Calculated properties

- amorphous In-Ga-Zn oxide (In:Ga:Zn = 2:1:3), O atom (neighbours Zn at 1.94 Å (which has 5 O), Zn at 2.01 Å (4 O), In at 2.21 Å (6 O), In at 2.21 Å (5 O); 3.73 Å from the defect) at an O vacancy (charge 0; the missing O was bonded to 1 Ga and 3 Zn; nearest metals Ga at 1.6 Å, Zn at 1.7 Å, Zn at 1.9 Å, Zn at 2.4 Å and Zn at 3.4 Å), 1 eV broadening, energy scale calibrated to ZnO's measured peak: r²SCAN with a full core hole (remark: not checked against measurements; a learned potential made the glass) cross section at the 1st of 3 maxima in the O K-edge NEXAFS spectrum 0.89 Mb, σ$_{peak}$ (O K-edge, 2nd of 3 peaks) 0.97 Mb, σ$_{peak}$ (O K-edge XAS, peak 3 of 3) 0.38 Mb
- gas-phase ligand-exchange reaction HfF$_{4}$ + SiH(CH$_{3}$)$_{3}$ → HfHF$_{3}$ + SiF(CH$_{3}$)$_{3}$: ωB97M-V//ωB97X-D3(BJ) Eckart κ(T) for the highest transition state at T = 100 °C 1, Eckart κ(T) for the highest transition state at T = 200 °C 1, Eckart κ(T) for the highest transition state at T = 300 °C 1, Eckart κ(T) for the highest transition state at T = 400 °C 1
- a-GaZnO (Ga:Zn = 5:1), O atom (bonded to 2 Ga and 1 Zn; 3.02 Å from the defect) at interstitial H (charge +1; as a hydroxyl; nearest metals Ga at 2.3 Å, Ga at 2.4 Å, Ga at 2.6 Å, Zn at 2.6 Å and Ga at 3.1 Å): LAK on r²SCAN geometries (remark: such values missed their lab check; a learned potential made the glass; the sign means little, as η is near 1) NQCC C_Q for ¹⁷O 4.76 MHz
- protolytic cleavage of a ligand from HfI$_{4}$ by HN(CH$_{3}$)$_{2}$ yielding Hf(N(CH$_{3}$)$_{2}$)I3 and HI in the gas phase: r²SCAN-D4//ωB97X-D3(BJ) (remark: the same calculation in ωB97M-V missed its lab check on transition metals' reaction enthalpies) 298 K reaction enthalpy 41.7 kJ/mol
- zinc-blende GaP, Ti$_\text{Ga}$, charge -1, spin 1, about Td symmetry, nucleus: P with 4 Ga at 2.35 to 2.36 Å, 5.97 Å from the atom with the most spin, mean of 12 alike: PBEsol on HSE06 geometries spin density integrated over the atom's Voronoi cell 0.005 electrons
- MeCpPtMe3 + PH$_{3}$ gas-phase protolysis to Pt(CH$_{3}$)$_{3}$(PH$_{2}$) + MeCpH, MeCpH: 1-methylcyclopentadiene: ωB97X-D3(BJ) (remark: a species has a lower, rearranged form) S(products) − S(reactants) at 298 K and 1 bar 43.9 J/(mol K), vibrational zero-point term in Δ$_{r}$H 1.8 kJ/mol
- amorphous In-Ga-Zn-O (In:Ga:Zn = 5:1:6), In atom (bonded to 6 O; 3.39 Å from the defect) at an O vacancy (charge 0; the missing O was bonded to 2 In and 2 Zn; nearest metals In at 1.6 Å, In at 1.9 Å, Zn at 2.3 Å, Zn at 2.7 Å and Zn at 2.9 Å): r2SCAN (remark: such values missed their lab check, which had only other elements; a learned potential made the glass) ¹¹⁵In NMR quadrupolar coupling parameter C_Q -118 MHz, η$_{Q}$ 0.56
- amorphous Si$_{3}$N$_{4}$ bearing 4.3 NH$_{2}$ groups and 4.3 NH groups per square nanometer, F atom (in C5HF6O2, which has no bond to the surface; bonded to C; one of 6 alike) of reacted hexafluoroacetylacetone (enol) (split into C5HF6O2 (with no bond to the surface) and H (on N)), coverage 0.86 per nm²: PBEsol ΔSCF on r²SCAN+rVV10 geometries (remark: not checked against measurements; one small patch, and a learned potential made the glass; the surface is metastable, as it has a lower form; other products may be lower) core-level F 1s binding-energy shift relative to F bonded to C in gaseous Hhfac, a mean over 6 such atoms -2.36 eV
- Al$_{2}$O$_{3}$/GaN(0001), N atom (bonded to 4 Ga at 1.87 to 1.97 Å; 3.1 Å from the defect's centre; 1.7 Å into the GaN from the interface at the Ga face (0001) of GaN) at an N vacancy with added F (charge +2; 1.3 Å into the GaN from the interface at the Ga face (0001) of GaN) in a stack: r²SCAN ΔSCF on HSE06 geometries (remark: atoms' shifts narrowly missed their lab check; one small model of the interface; the glass has partly ordered) N 1s binding energy shift with respect to the same atom without the defect 0.95 eV
- single Zn adatom on a WSe$_{2}$ monolayer: rev-vdW-DF2 (remark: the same calculation in r2SCAN+rVV10 missed its lab check on metal adatoms) ΔE$_{ads}$ from the free atom (negative = exothermic) -0.150 eV
- clean Cu$_{2}$O(111), C atom (bonded to 2 O and C) of intact adsorbed acetic acid, coverage 0.81 per nm²: r²SCAN ΔSCF on r²SCAN+rVV10 geometries (remark: its lab check passed, but had no case like this; another termination may be more stable; the surface is metastable, as it has a lower form; includes a rearrangement of the slab; less sure, as electrons probably drifted into a level that the hole pulls down) BE(C 1s) relative to E$_{vac}$ of the surface prior to adsorption (single-line experimental calibration) 293.40 eV
- cubic Al$_{2}$Sc (Fd$\bar{3}$m), freestanding (100) thin film (t = 0.69 nm), 7 atomic layers, both faces Al-terminated: r2SCAN (remark: this method missed its lab check on elements' work functions; the relaxation wasn't fully converged; magnetic here, unlike the bulk, perhaps spuriously) work function 4.35 eV
- fluorinated wurtzite ZnO(10-10), with 11.9 F per nm², surface Zn atom (bonded to 2 F and 2 O, and to Cl of the adsorbate; 1.2 Å below the adsorbate-free surface's top heavy atom) beside reacted AlCl3 (split into AlCl2 (on F and O) and Cl (on Zn)), coverage 0.75 per nm²: PBEsol ΔSCF on r²SCAN+rVV10 geometries (remark: its lab check passed, but had no case like this; the surface is metastable, as it has a lower form; its calibration, in a metal, may not carry over; other products may be lower) BE(Zn 2p3/2) relative to E$_{vac}$ of the surface prior to adsorption (single-line experimental calibration) 1028.10 eV
- TiN(111) covered by 2/3 ML O + 1/3 ML OH, both on the N sites that continue the bulk lattice, Si atom (in Cl5Si2; bonded to 2 Cl and Si, and to O of the surface) of the adsorbed product of the step O-H* + Si2Cl6 → O-Si(SiCl3)Cl2* + HCl (SiCl3 = trichlorosilyl), coverage 1.08 per nm²: r²SCAN on r²SCAN+rVV10 geometries (remark: an idealized termination; the product may have lower forms) net Bader charge of the silicon atom in the ground state 2.42 e, net Bader charge of the core-ionized silicon atom, core-hole charge included 1.63 e, extra electrons in the adsorbate's Bader volumes with the core hole relative to the ground state (overestimate of charge transfer) 0.72
- a shorted capacitor of tetragonal (P4mm) PbZr0.5Ti0.5O3 (001) between O-ended RuO2(101) electrodes, 11 cation planes thick, ending in (Zr,Ti)O2, ordered alloy, rutile RuO2 strained to fit the film, abrupt single-domain model, planes counted from the interface that the polarization points away from: r²SCAN+rVV10 (remark: not checked against measurements; the electrode is strained by up to 5.5%; an electrode reconstructed) average cation Bader charge in cation layer 1 2.43 e, average cation Bader charge in cation layer 2 1.40 e, average cation Bader charge in cation layer 3 2.46 e, average cation Bader charge in cation layer 4 1.41 e, average cation Bader charge in cation layer 5 2.47 e, average cation Bader charge in cation layer 6 1.41 e
- Mo(C6H6)(CO)3 adsorbed on Mo(110) precovered with 9.1 O per nm², 1.75 nm² cell: rev-vdW-DF2 (remark: this method missed its lab check on clean surfaces) E$_{ads}$ (negative if bound) -4.48 eV